Simulation summary

gallium nitride, Ga-site Pb (Pb(Ga)), charge 0, spin 1/2, about C3v symmetry, nucleus: Ga with 4 N at 1.92 to 1.95 Å, 1.92 Å from the atom with the most spin, mean of 3 alike / PBEsol on HSE06 geometries / quadrupole coupling eQVzz/h of ⁶⁹Ga: -6.65 MHz / net spin on the atom (in its Voronoi cell): 0.001 electrons